cadmium pyrotantalate (Cd$_2$Ta$_2$O$_7$) in Fd$\bar{3}$m, interstitial Be (Be$_{i}$)
functional: the study of a defect (r2SCAN, against HSE06's band edges)
ΔH$_f$ of the defect at E$_F$ = E$_{VBM}$ + E$_g$/2 in its most favorable growth limit: -1.08 eV
interstitial formation energy at mid-gap (elemental reference): -4.26 eV